Computed values

La4PdIn12 [Im-3m] by r²SCAN -> nearest-neighbour Pd–In distance 2.73 Å, nearest-neighbour In–In distance 3.16 Å, nearest-neighbour La–In distance 3.39 Å